Relaxed structures from a DFT study of an As vacancy near the interface of pseudomorphic In0.5Al0.5As on In0.5Ga0.5As(001)

They can include metastable forms and reference structures, such as a clean host or a free molecule. Learned potentials proposed many of the starting structures, and made any amorphous part.

A periodic cell (Al48As191Ga48In96, charge +2, net moment 1 μB), relaxed in HSE06:
383
Lattice="11.8138 11.8138 0 -11.8138 11.8138 0 0 0 35.1779" pbc="T T T"
As -4.318 4.411 0.689
As 1.591 4.409 0.681
As -1.6 7.369 0.682
As 4.314 7.366 0.681
As -10.221 10.315 0.692
As -4.311 10.32 0.688
As 1.594 10.321 0.681
As 7.504 10.316 0.684
As -7.497 13.265 0.678
As -1.585 13.276 0.692
As 4.312 13.277 0.685
As 10.211 13.272 0.692
As -4.305 16.222 0.685
As 1.601 16.223 0.698
As -1.589 19.181 0.688
As 4.316 19.168 0.703
In -0.015 5.88 2.132
Ga -2.96 8.838 2.15
Ga 2.945 8.835 2.135
In -5.904 11.796 2.147
In 0.009 11.797 2.148
In 5.911 11.8 2.13
Ga -8.868 14.73 2.131
In -5.903 17.701 2.133
In 0.007 17.706 2.148
Ga -2.949 20.656 2.149
In -0.007 23.606 2.146
Ga -2.947 14.75 2.156
Ga 2.961 14.746 2.163
Ga 8.851 14.75 2.155
In 5.902 17.679 2.169
Ga 2.956 20.654 2.155
As -1.599 4.413 3.62
As 4.327 4.384 3.587
As -4.325 7.364 3.622
As 1.581 7.358 3.608
As -7.498 10.326 3.619
As -1.596 10.33 3.615
As 4.316 10.319 3.602
As 10.219 10.316 3.631
As -10.229 13.267 3.618
As -4.31 13.27 3.623
As 1.6 13.266 3.639
As 7.485 13.264 3.63
As -1.58 16.228 3.625
As -4.307 19.167 3.615
As 1.6 19.172 3.626
As 4.324 16.193 3.663
Ga 2.928 5.824 5.016
In 5.916 8.852 5.038
In -0.014 2.926 5.072
Ga -2.971 5.881 5.075
In -5.913 8.848 5.08
In -0.033 8.822 5.057
Ga -8.861 11.799 5.081
Ga -2.953 11.799 5.092
Ga 2.983 11.788 5.073
Ga 8.858 11.805 5.086
In -5.905 14.743 5.081
In 5.901 14.693 5.142
In 0.01 14.754 5.09
Ga -2.94 17.704 5.087
Ga 2.963 17.702 5.095
In 0.017 20.662 5.079
As 1.578 4.404 6.546
As 4.358 7.281 6.467
As -4.307 16.222 6.547
As -1.562 19.175 6.548
As -4.331 4.41 6.564
As -1.611 7.365 6.554
As -10.22 10.327 6.557
As -4.327 10.329 6.553
As 1.57 10.339 6.551
As 7.503 10.278 6.559
As -7.498 13.278 6.551
As -1.579 13.279 6.561
As 10.216 13.271 6.563
As 1.604 16.22 6.568
As 4.315 19.193 6.559
As 4.318 13.179 6.665
Ga 2.669 8.501 7.68
In -5.906 5.911 8.019
In -0.039 5.861 8
Ga -2.981 8.844 8.01
Ga -8.856 8.859 8.026
In -11.804 11.805 8.022
In -5.912 11.807 8.024
Ga -8.868 14.745 8.011
Ga -2.952 14.754 8.027
Ga 2.985 14.781 8.043
Ga 8.855 14.755 8.012
In -5.895 17.668 8.033
In 0.022 17.712 8.032
Ga -2.906 20.652 8.013
In 5.986 11.72 8.111
In -0.041 11.784 8.056
As -1.606 4.412 9.507
As 4.313 4.408 9.485
As -4.325 7.383 9.498
As 1.558 7.362 9.505
As -7.499 10.337 9.495
As -1.645 10.338 9.495
As 10.229 10.337 9.495
As -10.223 13.285 9.492
As -4.326 13.292 9.491
As 1.56 13.313 9.486
As 7.502 13.291 9.538
As -1.605 16.262 9.484
As 4.314 16.267 9.506
As -4.311 19.197 9.452
As 1.591 19.203 9.498
Ga 2.983 5.895 10.947
In -0.042 8.892 10.936
In 5.986 8.957 10.876
In 0.021 2.962 10.959
Ga -2.953 5.92 10.963
In -5.911 8.868 10.966
Ga -8.856 11.816 10.965
Ga -2.983 11.831 10.979
Ga 8.908 11.836 10.977
In -5.906 14.764 10.972
In -0.038 14.814 10.992
In 5.919 14.82 10.959
Ga -2.958 17.732 10.979
Ga 2.946 17.745 10.98
In 0.01 20.684 10.969
Ga 2.669 12.174 11.312
As 4.318 7.497 12.323
As -4.307 4.452 12.444
As 1.603 4.455 12.423
As -1.58 7.395 12.429
As -10.22 10.347 12.434
As -4.328 10.346 12.438
As 1.57 10.336 12.439
As 7.503 10.396 12.431
As -7.499 13.296 12.432
As -1.611 13.31 12.436
As 10.251 13.313 12.443
As -4.331 16.265 12.426
As 1.579 16.271 12.444
As -1.597 19.217 12.427
As 4.316 19.211 12.439
As 4.358 13.393 12.524
In 5.901 5.982 13.847
Ga -2.94 2.971 13.904
Ga 2.963 2.973 13.895
In -5.904 5.932 13.91
In 0.01 5.92 13.9
Ga -8.861 8.876 13.909
Ga -2.953 8.876 13.898
Ga 2.984 8.887 13.916
Ga 8.858 8.869 13.904
In -11.797 11.827 13.912
In -5.913 11.827 13.911
In -0.034 11.853 13.934
Ga -2.97 14.793 13.915
In -0.014 17.749 13.918
In 5.917 11.823 13.953
Ga 2.928 14.851 13.974
As 4.324 4.483 15.326
As -1.58 4.447 15.366
As -4.31 7.405 15.368
As 1.6 7.41 15.35
As -7.498 10.349 15.371
As -1.597 10.345 15.376
As 4.317 10.356 15.388
As 10.219 10.358 15.359
As -10.214 13.317 15.364
As -4.325 13.311 15.368
As 1.581 13.317 15.382
As 7.507 13.322 15.376
As -1.598 16.262 15.37
As 4.327 16.291 15.404
As -4.329 19.225 15.36
As 1.585 19.221 15.373
In 0.007 2.969 16.842
Ga -2.946 5.926 16.835
Ga 2.961 5.929 16.826
In -5.905 8.88 16.843
In 0.01 8.879 16.841
Ga -8.857 11.835 16.835
Ga -2.96 11.838 16.84
Ga 8.865 11.832 16.842
In -5.912 14.81 16.821
Ga -2.963 17.739 16.835
In -0.007 20.696 16.844
In 5.911 8.875 16.86
Ga 2.945 11.84 16.855
In -0.014 14.795 16.859
In 5.911 14.788 16.858
Ga 2.946 17.759 16.859
As -4.305 4.453 18.305
As 1.602 4.453 18.293
As -1.585 7.4 18.298
As 4.312 7.398 18.305
As -10.221 10.36 18.299
As -4.312 10.356 18.303
As 1.594 10.354 18.309
As 7.504 10.358 18.307
As -7.497 13.321 18.287
As -1.6 13.306 18.308
As 4.314 13.309 18.309
As 10.225 13.308 18.302
As -4.318 16.264 18.301
As 1.591 16.266 18.309
As -1.602 19.216 18.298
As 4.316 19.224 18.313
In 0 0.015 19.777
Al -2.95 2.969 19.767
Al 2.956 2.973 19.76
In -5.905 5.924 19.777
In 0.006 5.921 19.771
In 5.905 5.921 19.779
Al -8.864 8.884 19.769
Al -2.949 8.876 19.763
Al 2.955 8.874 19.771
Al 8.859 8.875 19.77
In -5.909 11.84 19.765
In -0.004 11.831 19.779
In 5.907 11.829 19.782
Al -2.959 14.785 19.768
Al 2.95 14.785 19.772
In -0.009 17.741 19.776
As -1.595 4.441 21.227
As 4.307 4.439 21.23
As -4.302 7.402 21.227
As 1.602 7.398 21.231
As -1.599 10.346 21.23
As 4.309 10.346 21.233
As 10.215 10.347 21.23
As -7.505 10.356 21.224
As -10.21 13.31 21.224
As -4.308 13.307 21.229
As 1.6 13.306 21.232
As 7.51 13.308 21.23
As -1.603 16.256 21.23
As 4.309 16.255 21.23
As -4.308 19.213 21.231
As 1.599 19.216 21.227
In 0.002 2.964 22.698
Al -2.951 5.917 22.693
Al 2.953 5.916 22.697
In -5.908 8.875 22.692
In -0.001 8.87 22.699
In 5.906 8.869 22.703
Al -8.861 11.828 22.693
Al -2.956 11.824 22.694
Al 2.952 11.823 22.697
Al 8.861 11.823 22.696
In -5.909 14.777 22.7
In -0.003 14.779 22.699
In 5.907 14.778 22.7
Al -2.956 17.731 22.697
Al 2.952 17.733 22.693
In -0.001 20.684 22.701
As -4.304 4.439 24.155
As 1.602 4.437 24.159
As -1.598 7.389 24.157
As 4.308 7.388 24.16
As -10.212 10.347 24.155
As -4.306 10.345 24.156
As 1.601 10.344 24.158
As 7.509 10.345 24.158
As -7.506 13.297 24.158
As -1.6 13.297 24.157
As 4.308 13.297 24.157
As 10.217 13.297 24.156
As -4.307 16.252 24.158
As 1.601 16.253 24.155
As -1.6 19.203 24.158
As 4.309 19.207 24.152
In 0 0.004 25.622
Al -2.953 2.957 25.62
Al 2.953 2.956 25.623
In -5.908 5.913 25.619
In -0.001 5.91 25.623
In 5.906 5.909 25.626
Al -8.861 8.866 25.619
Al -2.955 8.864 25.62
Al 2.952 8.863 25.623
Al 8.86 8.864 25.622
In -5.908 11.817 25.622
In -0.002 11.818 25.622
In 5.906 11.818 25.623
Al -2.955 14.771 25.622
Al 2.952 14.772 25.619
In -0.001 17.724 25.622
As -1.599 4.43 27.084
As 4.308 4.429 27.087
As -4.306 7.385 27.083
As 1.601 7.383 27.086
As -7.506 10.337 27.084
As -1.6 10.337 27.084
As 4.308 10.337 27.084
As 10.216 10.337 27.084
As -10.212 13.29 27.086
As -4.306 13.291 27.085
As 1.601 13.292 27.082
As 7.509 13.291 27.083
As -1.599 16.244 27.084
As 4.308 16.246 27.081
As -4.305 19.197 27.085
As 1.602 19.199 27.082
In -0.001 2.95 28.546
Al -2.955 5.904 28.546
Al 2.952 5.903 28.549
In -5.908 8.858 28.546
In -0.002 8.857 28.546
In 5.905 8.857 28.546
Al -8.861 11.809 28.549
Al -2.955 11.811 28.548
Al 2.952 11.812 28.546
Al 8.859 11.811 28.546
In -5.908 14.762 28.549
In -0.001 14.764 28.545
In 5.906 14.766 28.543
Al -2.953 17.717 28.548
Al 2.953 17.718 28.545
In 0 20.671 28.546
As -4.307 4.423 30.01
As 1.601 4.421 30.013
As -1.6 7.378 30.012
As 4.308 7.378 30.011
As -10.212 10.328 30.014
As -4.306 10.33 30.012
As 1.601 10.331 30.01
As 7.508 10.329 30.01
As -7.505 13.282 30.016
As -1.598 13.286 30.011
As 4.308 13.287 30.009
As 10.214 13.285 30.01
As -4.304 16.235 30.013
As 1.602 16.238 30.009
As -1.597 19.192 30.012
As 4.308 19.192 30.01
In -0.004 5.896 31.469
Al -2.956 8.851 31.474
Al 2.952 8.851 31.471
In -5.908 11.8 31.476
In -0.001 11.805 31.469
In 5.906 11.806 31.465
Al -8.862 14.755 31.476
Al -2.952 14.758 31.475
Al 2.953 14.759 31.471
Al 8.858 14.758 31.471
In -5.907 17.711 31.468
In 0.002 17.711 31.47
In 5.905 17.712 31.468
Al -2.953 20.665 31.472
Al 2.953 20.661 31.475
In -0.002 23.618 31.467
As -1.603 4.419 32.938
As 4.309 4.42 32.938
As -4.308 7.369 32.939
As 1.599 7.369 32.937
As -7.505 10.319 32.944
As -1.599 10.329 32.938
As 4.308 10.329 32.935
As 10.215 10.328 32.939
As -10.215 13.273 32.941
As -4.302 13.274 32.941
As 1.602 13.277 32.937
As 7.506 13.276 32.937
As -1.595 16.234 32.941
As 4.307 16.236 32.938
As -4.304 19.181 32.938
As 1.604 19.179 32.944
In -0.009 2.934 34.393
Al -2.959 5.89 34.399
Al 2.95 5.89 34.396
In -5.909 8.835 34.404
In -0.004 8.844 34.39
In 5.907 8.846 34.386
Al -8.864 11.791 34.4
Al -2.949 11.799 34.405
Al 2.955 11.801 34.397
Al 8.859 11.8 34.398
In -5.906 14.751 34.391
In 0.006 14.754 34.397
In 5.905 14.754 34.389
Al -2.95 17.706 34.401
Al 2.956 17.703 34.408
In 0 20.66 34.391

A periodic cell (Al48As191Ga48In96, charge +1), relaxed in HSE06:
383
Lattice="11.8138 11.8138 0 -11.8138 11.8138 0 0 0 35.1779" pbc="T T T"
As -4.318 4.405 0.701
As 1.59 4.41 0.689
As -1.601 7.366 0.69
As 4.313 7.367 0.69
As -10.224 10.314 0.705
As -4.313 10.318 0.697
As 1.596 10.319 0.691
As 7.505 10.315 0.695
As -7.499 13.265 0.686
As -1.582 13.27 0.703
As 4.313 13.27 0.696
As 10.21 13.269 0.703
As -4.306 16.225 0.694
As 1.607 16.215 0.71
As -1.588 19.178 0.697
As 4.319 19.153 0.72
In -0.016 5.878 2.146
Ga -8.87 14.73 2.143
In -5.902 17.706 2.149
Ga -2.962 8.833 2.162
Ga 2.952 8.839 2.155
In -5.906 11.796 2.159
In 0.018 11.795 2.167
In 5.909 11.792 2.153
Ga -2.945 14.749 2.164
Ga 2.967 14.738 2.185
Ga 8.845 14.74 2.174
In 0.01 17.702 2.158
In 5.897 17.656 2.197
Ga 2.956 20.647 2.167
Ga -2.947 20.654 2.165
In -0.016 23.599 2.168
As -1.6 4.408 3.629
As 4.325 4.385 3.595
As -4.328 7.357 3.632
As 1.581 7.356 3.616
As -7.5 10.324 3.627
As -1.597 10.327 3.624
As 4.32 10.312 3.627
As -10.232 13.267 3.626
As -4.312 13.273 3.63
As 7.484 13.255 3.65
As -1.576 16.222 3.63
As -4.308 19.17 3.628
As 1.604 19.164 3.637
As 10.208 10.315 3.654
As 1.615 13.253 3.661
As 4.338 16.155 3.703
Ga 2.932 5.83 5.031
In -0.018 2.921 5.089
Ga -2.979 5.868 5.089
In -5.916 8.843 5.089
In -0.035 8.816 5.068
In 5.946 8.873 5.078
Ga -8.863 11.8 5.092
Ga -2.954 11.8 5.099
Ga 3.009 11.794 5.121
Ga 8.832 11.788 5.128
In -5.903 14.75 5.093
In 0.017 14.75 5.096
Ga -2.933 17.704 5.093
Ga 2.967 17.685 5.104
In 0.016 20.656 5.089
In 5.891 14.628 5.211
As 4.366 7.285 6.472
As -4.335 4.394 6.576
As 1.578 4.406 6.551
As -1.618 7.359 6.558
As -10.223 10.328 6.564
As -4.33 10.328 6.556
As 1.568 10.331 6.557
As 7.464 10.325 6.626
As -7.5 13.283 6.557
As -1.58 13.279 6.565
As 10.215 13.266 6.571
As -4.308 16.231 6.553
As 1.616 16.2 6.579
As -1.56 19.17 6.554
As 4.315 19.183 6.565
As 4.376 13.076 6.767
Ga 2.685 8.509 7.695
In -0.049 5.853 8.006
Ga -2.987 8.84 8.015
In -5.914 11.809 8.027
Ga 3.007 14.734 8.033
Ga 8.828 14.718 8.031
Ga -8.863 14.756 8.022
Ga -2.951 14.762 8.028
In 0.027 17.703 8.029
In 5.902 17.708 8.029
Ga -2.937 20.641 8.004
Ga 2.955 20.668 8.027
In -0.002 23.611 8.037
In -0.041 11.78 8.058
In -5.867 17.702 8.055
In 5.808 11.419 8.416
As -1.618 4.397 9.505
As 4.314 4.433 9.482
As -4.329 7.375 9.5
As 1.552 7.362 9.501
As -7.501 10.337 9.495
As -1.651 10.337 9.495
As 10.209 10.338 9.495
As 7.46 13.225 9.493
As -10.223 13.289 9.492
As -4.33 13.299 9.49
As 1.551 13.314 9.49
As 4.314 16.242 9.509
As -1.618 16.278 9.485
As 1.591 19.2 9.499
As -4.354 19.264 9.498
In 5.808 9.257 10.575
In -0.04 8.896 10.933
In 5.947 14.788 10.936
In 0.028 2.972 10.962
Ga -2.95 5.913 10.962
Ga 3.008 5.941 10.958
In -5.914 8.865 10.963
Ga -8.858 11.82 10.964
Ga -2.988 11.835 10.975
Ga 8.877 11.848 10.987
In -5.912 14.78 10.962
In -0.05 14.823 10.984
Ga 2.951 17.733 10.968
Ga -2.987 17.771 10.959
In -0.002 20.692 10.953
Ga 2.684 12.167 11.296
As 4.376 7.599 12.224
As -4.308 4.444 12.437
As 1.617 4.475 12.411
As -1.579 7.395 12.425
As -10.223 10.347 12.427
As -4.33 10.346 12.434
As 1.568 10.344 12.434
As 7.464 10.351 12.364
As -7.498 13.305 12.425
As -1.618 13.316 12.432
As 10.254 13.319 12.436
As -4.335 16.282 12.414
As 1.577 16.269 12.439
As -1.599 19.223 12.419
As 4.314 19.205 12.434
As 4.366 13.391 12.518
In 5.891 6.047 13.779
In 0.016 0.019 13.902
Ga -2.933 2.971 13.898
Ga 2.967 2.99 13.886
In -5.903 5.925 13.898
In 0.018 5.925 13.894
Ga -8.864 8.875 13.898
Ga -2.954 8.874 13.891
Ga 3.009 8.881 13.869
Ga 8.832 8.888 13.862
In -5.916 11.831 13.902
In 5.945 11.803 13.913
In -0.035 11.859 13.922
Ga -2.979 14.807 13.901
In -0.018 17.754 13.902
Ga 2.931 14.846 13.96
As 4.338 4.52 15.288
As 1.615 7.422 15.329
As 10.208 10.36 15.337
As -4.33 19.234 15.34
As -1.576 4.453 15.36
As -4.312 7.402 15.361
As -1.597 10.348 15.367
As -7.5 10.35 15.363
As 4.32 10.364 15.364
As -10.21 13.325 15.354
As -4.328 13.318 15.358
As 1.58 13.319 15.375
As 7.506 13.319 15.363
As -1.601 16.267 15.361
As 4.324 16.289 15.395
As 1.581 19.221 15.365
In 0.01 2.973 16.833
Ga -2.944 5.926 16.826
Ga 2.967 5.937 16.806
In -5.906 8.879 16.831
In 0.018 8.88 16.823
In 5.909 8.883 16.837
Ga -8.857 11.841 16.824
Ga -2.962 11.841 16.829
Ga 2.951 11.836 16.836
Ga 8.867 11.835 16.825
In -5.917 14.832 16.793
In -0.016 14.797 16.845
In 5.911 14.783 16.841
Ga -2.969 17.749 16.816
Ga 2.943 17.758 16.847
In -0.017 20.703 16.822
As -4.305 4.449 18.296
As 1.608 4.46 18.28
As -1.582 7.405 18.287
As 4.313 7.406 18.294
As -10.224 10.36 18.285
As -4.313 10.357 18.294
As 1.596 10.356 18.3
As 7.505 10.36 18.296
As -7.494 13.335 18.27
As -1.601 13.308 18.3
As 4.313 13.308 18.3
As 10.226 13.31 18.294
As -4.318 16.27 18.289
As 1.589 16.265 18.302
As -1.604 19.22 18.287
As 4.315 19.223 18.305
Al 2.958 2.978 19.75
In -5.91 11.847 19.748
In 0.002 0.018 19.765
Al -2.949 2.969 19.759
In -5.906 5.921 19.765
In 0.008 5.924 19.758
In 5.905 5.927 19.766
Al -8.866 8.886 19.756
Al -2.949 8.877 19.753
Al 2.955 8.876 19.762
Al 8.858 8.879 19.76
In -0.004 11.83 19.767
In 5.908 11.829 19.769
Al -2.962 14.789 19.757
Al 2.949 14.784 19.762
In -0.011 17.744 19.762
As -1.592 4.444 21.219
As 4.308 4.444 21.224
As -4.302 7.4 21.218
As 1.602 7.399 21.226
As -1.6 10.348 21.224
As 4.309 10.348 21.227
As -7.505 10.361 21.213
As 10.216 10.35 21.223
As -10.208 13.312 21.217
As -4.309 13.309 21.222
As 1.598 13.305 21.226
As 7.51 13.307 21.224
As -1.604 16.258 21.222
As 4.308 16.255 21.223
As -4.307 19.215 21.225
As 1.598 19.216 21.219
In 0.003 2.965 22.69
Al -2.951 5.918 22.686
Al 2.954 5.918 22.692
In -5.908 8.877 22.681
In -0.002 8.87 22.693
In 5.906 8.871 22.696
Al -8.859 11.83 22.686
Al -2.957 11.826 22.687
Al 2.951 11.823 22.691
Al 8.862 11.824 22.69
In -5.909 14.78 22.693
In -0.005 14.78 22.691
In 5.906 14.777 22.692
Al -2.956 17.733 22.691
Al 2.951 17.733 22.685
In -0.001 20.686 22.693
As 4.309 19.208 24.146
As -4.304 4.439 24.151
As 1.602 4.438 24.156
As -1.599 7.39 24.154
As 4.308 7.39 24.158
As -10.21 10.348 24.15
As -4.308 10.345 24.151
As 1.599 10.344 24.156
As 7.51 10.345 24.155
As -7.506 13.299 24.155
As -1.602 13.298 24.153
As 4.308 13.297 24.154
As 10.219 13.298 24.152
As -4.307 16.253 24.156
As 1.6 16.253 24.151
As -1.599 19.205 24.154
In 0.002 0.004 25.62
Al -2.953 2.957 25.617
Al 2.953 2.957 25.623
In -5.908 5.913 25.614
In -0.001 5.91 25.62
In 5.906 5.91 25.624
Al -8.86 8.866 25.616
Al -2.957 8.864 25.618
Al 2.951 8.864 25.621
Al 8.861 8.864 25.621
In -5.909 11.818 25.62
In -0.004 11.818 25.62
In 5.906 11.818 25.62
Al -2.956 14.771 25.62
Al 2.951 14.772 25.616
In -0.001 17.725 25.619
As -1.599 4.43 27.084
As 4.309 4.429 27.089
As -4.307 7.384 27.083
As 1.6 7.383 27.086
As -7.506 10.337 27.084
As -1.602 10.337 27.084
As 4.308 10.337 27.084
As 10.218 10.337 27.084
As -10.211 13.29 27.087
As -4.307 13.291 27.086
As 1.6 13.291 27.082
As 7.509 13.291 27.082
As -1.599 16.245 27.084
As 4.308 16.245 27.079
As -4.304 19.198 27.086
As 1.603 19.199 27.081
In -0.001 2.95 28.549
Al -2.956 5.903 28.548
In -5.909 8.857 28.548
In -0.004 8.857 28.548
In 5.906 8.857 28.548
Al 2.951 11.811 28.547
Al 8.861 11.811 28.547
In -0.002 14.764 28.548
In 5.905 14.765 28.544
Al 2.953 17.717 28.546
In 0.002 20.67 28.548
Al 2.951 5.903 28.552
Al -8.86 11.809 28.553
Al -2.957 11.81 28.551
In -5.908 14.761 28.554
Al -2.953 17.717 28.551
As -4.307 4.422 30.012
As 1.6 4.422 30.018
As -1.602 7.377 30.015
As 4.308 7.378 30.015
As -10.21 10.326 30.018
As -4.308 10.329 30.017
As 1.599 10.33 30.012
As 7.51 10.33 30.013
As -7.504 13.28 30.022
As -1.6 13.285 30.014
As 4.308 13.285 30.011
As 10.215 13.284 30.014
As -4.304 16.236 30.017
As 1.602 16.237 30.012
As -1.595 19.191 30.016
As 4.308 19.189 30.013
In -0.005 5.895 31.478
Al -2.957 8.849 31.481
Al 2.951 8.852 31.477
In -5.908 11.798 31.488
In -0.002 11.804 31.475
In 5.906 11.804 31.472
Al -8.863 14.755 31.483
Al -2.952 14.757 31.483
Al 2.953 14.757 31.476
Al 8.858 14.756 31.477
In -5.907 17.711 31.476
In 0.003 17.71 31.479
In 5.904 17.709 31.475
Al -2.952 20.665 31.478
Al 2.954 20.658 31.483
In -0.001 23.616 31.476
As -1.604 4.417 32.946
As 4.309 4.42 32.945
As -4.309 7.365 32.946
As 1.599 7.37 32.943
As -1.6 10.327 32.944
As 4.309 10.327 32.941
As 10.216 10.325 32.945
As -10.216 13.272 32.949
As -4.302 13.274 32.95
As 1.602 13.276 32.943
As 7.507 13.274 32.943
As -1.593 16.231 32.949
As 4.308 16.23 32.944
As -4.303 19.182 32.944
As -7.505 10.313 32.956
As 1.606 19.176 32.952
In -0.01 2.931 34.406
Al -2.962 5.886 34.412
Al 2.95 5.891 34.406
In -5.911 8.827 34.42
In -0.004 8.845 34.401
In 5.908 8.846 34.4
Al -8.866 11.788 34.412
Al -2.949 11.797 34.416
Al 2.955 11.799 34.406
Al 8.859 11.797 34.409
In 5.905 14.748 34.403
In -5.906 14.753 34.404
In 0.008 14.751 34.41
Al -2.949 17.706 34.41
Al 2.957 17.697 34.419
In 0.002 20.657 34.404
